GdYO$_{2}$Te [I4mm, #107] / DFT (r2SCAN) / average QTAIM atomic volume of Gd: 16.0 Å³ / average QTAIM atomic volume of Y: 14.0 Å³ / average QTAIM atomic volume of O: 13.1 Å³ / average QTAIM atomic volume of Te: 41.2 Å³
Cu$_{2}$Mn$_{3}$Ti(PO$_{4}$)$_{6}$ [P1, #1] / r2SCAN+U / average QTAIM atomic volume of Cu: 10.7 Å³ / average QTAIM atomic volume of Mn: 7.5 Å³ / average QTAIM atomic volume of Ti: 6.7 Å³ / average QTAIM atomic volume of P: 2.8 Å³ / average QTAIM atomic volume of O: 14.8 Å³
Hf$_{3}$NiCu$_{2}$Zn$_{3}$ [P$\bar{6}$2m, #189] / DFT (r2SCAN) / average QTAIM atomic volume of Hf: 14.4 Å³ / average QTAIM atomic volume of Ni: 15.1 Å³ / average QTAIM atomic volume of Cu: 17.6 Å³ / average QTAIM atomic volume of Zn: 15.2 Å³
C$_{28}$H$_{20}$N$_{4}$O$_{10}$ [P$\bar{1}$, #2] / r2SCAN+rVV10 / average QTAIM atomic volume of C: 8.8 Å³ / average QTAIM atomic volume of H: 5.5 Å³ / average QTAIM atomic volume of O: 16.4 Å³ / average QTAIM atomic volume of N: 11.4 Å³
orthorhombic copper zinc germanium sulfide / DFT (r2SCAN) / average QTAIM atomic volume of Cu: 13.7 Å³ / average QTAIM atomic volume of Zn: 13.0 Å³ / average QTAIM atomic volume of Ge: 13.2 Å³ / average QTAIM atomic volume of S: 23.7 Å³
Ba$_{2}$MgReN$_{4}$ [P2$_{1}$/m, #11] / DFT (r2SCAN) / average QTAIM atomic volume of Ba: 24.3 Å³ / average QTAIM atomic volume of Mg: 5.8 Å³ / average QTAIM atomic volume of Re: 13.1 Å³ / average QTAIM atomic volume of N: 17.2 Å³
SrBeAs$_{2}$ [Fmm2, #42] / DFT (r2SCAN) / average QTAIM atomic volume of Sr: 18.9 Å³ / average QTAIM atomic volume of Be: 2.9 Å³ / average QTAIM atomic volume of As: 31.2 Å³
Li$_{3}$GdSb$_{2}$ [P$\bar{3}$m1, #164] / DFT (r2SCAN) / average QTAIM atomic volume of Li: 3.8 Å³ / average QTAIM atomic volume of Gd: 19.8 Å³ / average QTAIM atomic volume of Sb: 49.2 Å³
Co$_{2}$Al$_{2}$Si [P$\bar{3}$m1, #164] / DFT (r2SCAN) / average QTAIM atomic volume of Co: 18.4 Å³ / average QTAIM atomic volume of Al: 6.5 Å³ / average QTAIM atomic volume of Si: 13.5 Å³
Ru$_{2}$AlSi [P4/mmm, #123] / DFT (r2SCAN) / average QTAIM atomic volume of Ru: 18.3 Å³ / average QTAIM atomic volume of Al: 4.8 Å³ / average QTAIM atomic volume of Si: 9.5 Å³
Na$_{2}$ZrI$_{6}$ [R$\bar{3}$, #148] / r2SCAN+rVV10 / average QTAIM atomic volume of Na: 9.9 Å³ / average QTAIM atomic volume of Zr: 14.3 Å³ / average QTAIM atomic volume of I: 50.4 Å³
MgZnSe$_{2}$ [I$\bar{4}$2d, #122] / r2SCAN+rVV10 / average QTAIM atomic volume of Mg: 6.8 Å³ / average QTAIM atomic volume of Zn: 14.7 Å³ / average QTAIM atomic volume of Se: 37.7 Å³
Sr$_{2}$PtO$_{3}$ [Immm, #71] / DFT (r2SCAN) / average QTAIM atomic volume of Sr: 16.3 Å³ / average QTAIM atomic volume of Pt: 18.1 Å³ / average QTAIM atomic volume of O: 13.6 Å³
Ba3PtGa2 [C2/c] / DFT (r2SCAN) / average QTAIM atomic volume of Ba: 32.4 Å³ / average QTAIM atomic volume of Pt: 37.0 Å³ / average QTAIM atomic volume of Ga: 32.8 Å³
CrMn$_{2}$InN [P4/mmm, #123] / DFT (r2SCAN) / average QTAIM atomic volume of Cr: 11.9 Å³ / average QTAIM atomic volume of Mn: 11.9 Å³ / average QTAIM atomic volume of In: 21.4 Å³ / average QTAIM atomic volume of N: 10.3 Å³
MgHfNi2 [Fm-3m] / DFT (r2SCAN) / average QTAIM atomic volume of Mg: 5.2 Å³ / average QTAIM atomic volume of Hf: 14.4 Å³ / average QTAIM atomic volume of Ni: 19.4 Å³
Ruddlesden-Popper K$_{3}$Mn$_{2}$F$_{7}$ / r2SCAN+U / average QTAIM atomic volume of K: 19.5 Å³ / average QTAIM atomic volume of Mn: 9.5 Å³ / average QTAIM atomic volume of F: 15.7 Å³
SrRhZn3 [C2/m] / DFT (r2SCAN) / average QTAIM atomic volume of Sr: 20.7 Å³ / average QTAIM atomic volume of Rh: 23.3 Å³ / average QTAIM atomic volume of Zn: 19.5 Å³
CsRbSrI4 [I4mm] / r2SCAN+rVV10 / average QTAIM atomic volume of Cs: 44.3 Å³ / average QTAIM atomic volume of Rb: 34.3 Å³ / average QTAIM atomic volume of Sr: 19.1 Å³ / average QTAIM atomic volume of I: 60.8 Å³
C$_{10}$H$_{9}$BrN$_{4}$OS [P$\bar{1}$, #2] / r2SCAN+rVV10 / average QTAIM atomic volume of C: 9.3 Å³ / average QTAIM atomic volume of H: 5.4 Å³ / average QTAIM atomic volume of O: 17.6 Å³ / average QTAIM atomic volume of N: 12.7 Å³ / average QTAIM atomic volume of S: 32.1 Å³ / average QTAIM atomic volume of Br: 35.9 Å³
C12H14O4S [P21] / r2SCAN+rVV10 / average QTAIM atomic volume of C: 9.5 Å³ / average QTAIM atomic volume of H: 6.2 Å³ / average QTAIM atomic volume of O: 15.8 Å³ / average QTAIM atomic volume of S: 16.6 Å³
Tl$_{2}$NpBr$_{2}$Cl$_{4}$ [C2/m, #12] / r2SCAN+U / average QTAIM atomic volume of Tl: 33.8 Å³ / average QTAIM atomic volume of Np: 18.5 Å³ / average QTAIM atomic volume of Br: 38.5 Å³ / average QTAIM atomic volume of Cl: 32.9 Å³
K$_{3}$MnPu$_{2}$Se$_{6}$ [C2/m, #12] / r2SCAN+rVV10 / average QTAIM atomic volume of K: 21.3 Å³ / average QTAIM atomic volume of Mn: 13.5 Å³ / average QTAIM atomic volume of Pu: 20.8 Å³ / average QTAIM atomic volume of Se: 36.5 Å³
Ti$_{6}$Pd$_{5}$Ge [Cmmm, #65] / DFT (r2SCAN) / average QTAIM atomic volume of Ti: 10.9 Å³ / average QTAIM atomic volume of Pd: 20.3 Å³ / average QTAIM atomic volume of Ge: 19.5 Å³
Y$_{4}$Te$_{2}$SeS [P2/m, #10] / r2SCAN+rVV10 / average QTAIM atomic volume of Y: 16.5 Å³ / average QTAIM atomic volume of Te: 39.5 Å³ / average QTAIM atomic volume of Se: 31.2 Å³ / average QTAIM atomic volume of S: 28.1 Å³
C$_{14}$H$_{22}$CoN$_{4}$O$_{12}$ [P$\bar{1}$, #2] / r2SCAN+rVV10 / average QTAIM atomic volume of N: 13.7 Å³ / average QTAIM atomic volume of H: 3.9 Å³ / average QTAIM atomic volume of Co: 9.5 Å³ / average QTAIM atomic volume of C: 7.3 Å³ / average QTAIM atomic volume of O: 16.8 Å³
Zn4OF6 [P42/nmc] / DFT (r2SCAN) / average QTAIM atomic volume of Zn: 9.0 Å³ / average QTAIM atomic volume of O: 13.1 Å³ / average QTAIM atomic volume of F: 11.7 Å³
CuHf4N3 [R-3m] / DFT (r2SCAN) / average QTAIM atomic volume of Cu: 19.9 Å³ / average QTAIM atomic volume of Hf: 12.4 Å³ / average QTAIM atomic volume of N: 12.0 Å³
C$_{13}$H$_{13}$NO$_{2}$S [P$\bar{1}$, #2] / r2SCAN+rVV10 / average QTAIM atomic volume of C: 9.1 Å³ / average QTAIM atomic volume of H: 6.6 Å³ / average QTAIM atomic volume of O: 15.5 Å³ / average QTAIM atomic volume of N: 10.8 Å³ / average QTAIM atomic volume of S: 27.5 Å³
LaPt$_{2}$InSi [P4/nmm, #129] / DFT (r2SCAN) / average QTAIM atomic volume of La: 20.8 Å³ / average QTAIM atomic volume of Pt: 24.5 Å³ / average QTAIM atomic volume of In: 19.8 Å³ / average QTAIM atomic volume of Si: 11.8 Å³
Tl$_{3}$Bi$_{2}$SbTe$_{6}$ [C2/m, #12] / r2SCAN+rVV10 / average QTAIM atomic volume of Tl: 31.3 Å³ / average QTAIM atomic volume of Bi: 27.1 Å³ / average QTAIM atomic volume of Sb: 25.8 Å³ / average QTAIM atomic volume of Te: 39.4 Å³
Ni$_{9}$SnSb$_{2}$ [P4/mmm, #123] / DFT (r2SCAN) / average QTAIM atomic volume of Ni: 11.5 Å³ / average QTAIM atomic volume of Sn: 14.9 Å³ / average QTAIM atomic volume of Sb: 16.1 Å³